First-principles data

Compound  Space group  Case  Functional  Remark  Result
trigonal SrZnO2  P3121  neutral interstitial Zn, 36-atom supercell, referenced to the pure elements  SCAN+rVV10  doubtful: it includes the strain energy of another functional's geometry  formation energy 2.36 eV
tetragonal Zn2SnS4  P-42m  -  PBEsol  -  onset of strong absorption (10 per μm) 2.493 eV; reflectance at 589 nm 25.17 %; refractive index at 589 nm 2.992; extinction coefficient at 589 nm 0.241; refractive index at 193 nm 2.264; extinction coefficient at 193 nm 1.983
orthorhombic Cu2ZnGeS2Te2  Fmm2  neutral Zn on the Te site, 32-site supercell  r2SCAN  -  density of states within about 0.4 eV of the Fermi level 0.142 states/eV per atom
monoclinic LiVSi2O6  C2/c  (001) facet, film 9.9 angstroms in thickness  HSE06  -  surface energy 1.31 J/m2
trigonal LaAl2Ge2  P-3m1  Al-site Cd, 1 of 12 replaced  SCAN  -  density of states within about 0.4 eV of the Fermi level 0.333 states/eV per atom
TaTe5  Cmcm  sheet, 1 layer  rVV10  -  density of states within about 0.2 eV of the Fermi level 0.472 states/eV per atom
Ti3Ga2N  P4132  (001) surface, 10.2 Å film  PBEsol  -  surface energy 2.31 J/m2
tetragonal In2BP3  I-4m2  (100) facet, film 7.5 angstroms in thickness  sX-LDA  doubtful: it includes the strain energy of another functional's geometry  surface energy 0.64 J/m2